Computed values

Si-I, hydrogen–silver defect pair (H_i–Ag_Si), charge +1, spin 1/2, about C1 symmetry, nucleus: Si with 3 Si at 2.31 to 2.38 Å and 1 Ag at 2.40 Å, 4.16 Å from the atom with the most spin
functional: r2SCAN on HSE06 geometries
remark: the isotropic part lacks core polarization
isotropic hyperfine constant a(²⁹Si): -24.2 MHz
A_dip(²⁹Si) (A∥ = A_iso + 2A_dip): -11.3 MHz

alpha-quartz O2Si (#154), hydrogen–aluminum defect pair (H_i–Al_Si), charge +1, spin 1/2, about C1 symmetry, nucleus: Si with 4 O at 1.60 to 1.61 Å, 3.66 Å from the atom with the most spin
functional: PBEsol on HSE06 geometries
remark: HSE06, which gave the structure, may spread the hole too far; the isotropic part lacks core polarization
isotropic hyperfine constant a(²⁹Si): 9.21 MHz
A_dip(²⁹Si) (A∥ = A_iso + 2A_dip): -0.40 MHz

4H-SiC (P63mc), P on C's site next to a vacancy of C, 4H polytype, charge 0, spin 1/2, on the hexagonal site of C and the quasi-cubic site of C, about Cs symmetry, nucleus: Si with 4 C at 1.88 to 1.89 Å, 3.11 Å from the atom with the most spin, mean of 2 alike
functional: PBEsol on HSE06 geometries
remark: this charge is never the stable one; the isotropic part lacks core polarization
isotropic hyperfine constant a(²⁹Si): -11.1 MHz
A_dip(²⁹Si) (A∥ = A_iso + 2A_dip): -0.78 MHz

β-N4Si3, oxygen–magnesium defect pair (O_N–Mg_Si), charge +1, spin 1, on the N site with 3 Si at a mean 1.74 Å, about C1 symmetry, nucleus: Si with 4 N at 1.72 to 1.74 Å, 4.11 Å from the atom with the most spin, mean of 2 alike
functional: DD-PBE0 on HSE06 geometries
remark: the isotropic part lacks core polarization
isotropic hyperfine constant a(²⁹Si): 13.7 MHz
A_dip(²⁹Si) (A∥ = A_iso + 2A_dip): 0.12 MHz